Computed values

r2SCAN gives Ti13Se24 in P-1 a formation energy of -1.32 eV per atom. r2SCAN predicts that MnRhSi in Ima2 has a formation energy of -0.72 eV per atom. r2SCAN gives SmCuSn in P63mc a formation energy of -0.68 eV per atom. r²SCAN+rVV10 predicts that RbCrSe2 in R-3m has a formation energy of -1.10 eV per atom. r2SCAN gives LaRhGa4Ge2 in P4/mmm a formation energy of -0.55 eV per atom. r2SCAN gives TaNbGaC in P-6m2 a formation energy of -0.59 eV per atom. r²SCAN+U predicts that LiMn2F7 in C2/c has a formation energy of -2.86 eV per atom. r2SCAN predicts that La2Ni3GaSn4 in P-4m2 has a formation energy of -0.56 eV per atom. r²SCAN+rVV10 predicts that KIBr in I4/mmm has a formation energy of -1.29 eV per atom. r²SCAN+rVV10 predicts that C8H6AgF6N4P in Fdd2 has a formation energy of -0.76 eV per atom. r2SCAN predicts that GdYbV2O8 in I-4m2 has a formation energy of -3.16 eV per atom. r²SCAN+rVV10 gives LaSe3 in Cmcm a formation energy of -1.45 eV per atom. r²SCAN+rVV10 predicts that Cs2Cd3Te4 in Ibam has a formation energy of -0.87 eV per atom. r2SCAN gives Li3Pa2ZrSe6 in C2/m a formation energy of -1.51 eV per atom. r²SCAN+rVV10 predicts that C17H38N4O3 in P1 has a formation energy of -0.22 eV per atom. r²SCAN+rVV10 predicts that Ca2HfZrSb4 in P2/m has a formation energy of -0.95 eV per atom. r2SCAN gives Ni4Rh4Pt in I4/mmm a formation energy of 0.00 eV per atom. r²SCAN+rVV10 gives InSnSb in P3m1 a formation energy of -0.02 eV per atom. r²SCAN+U gives Rb2NaFeO3 in Cmme a formation energy of -1.64 eV per atom. r2SCAN predicts that CaAg6Zn6 in Immm has a formation energy of -0.16 eV per atom. r2SCAN gives Ba3BiSb2O9 in P-3m1 a formation energy of -2.18 eV per atom. r²SCAN+rVV10 predicts that Pr7AlBr12 in R-3 has a formation energy of -1.80 eV per atom. r2SCAN gives Nb4BSe5 in C2/m a formation energy of -0.97 eV per atom. r2SCAN predicts that Cu2MgF6 in Pnnm has a formation energy of -2.45 eV per atom.